crystal & space group & system & method & electronic DOS in a window of about ±0.2 eV centered on the Fermi energy [states/eV per atom] \\
\hline
In5P2Sb3 & Immm & (010) surface, 8.7 Å film & HSE06 & 0.482 \\